When a Nb dopant on a Zr site (Nb_Zr) (6-fold site) in Zr3Sc2C4 (space group C2/m) (1-in-9 replacement) is calculated with HSE06, the density of states within about 0.4 eV of the Fermi level is 0.244 states/eV per atom.